compound & symmetry & case & method & a-axis lattice thermal conductivity of a single 100 nm grain [W m-1 K-1] & phonon thermal conductivity in the b direction inside one 100 nm grain [W m-1 K-1] & lattice thermal conductivity along the c axis within a single 100 nm grain [W m-1 K-1] \\
\hline
B2FeGeO6 & P-1 & for T = 300 K & r²SCAN+U & 12 & 12 & 7.6 \\
MoS2Se6W3 & P3m1 & for T = 600 K & r²SCAN+rVV10 & 18 & 18 & 0.28 \\
Cs3RbK2Bi2 intermetallic & P3m1 & for T = 300 K & r²SCAN+rVV10 & 0.34 & 0.34 & 0.38 \\
KBa4Sb3O & I4/mcm & at 600 K & r²SCAN+rVV10 & 0.53 & 0.53 & 0.61 \\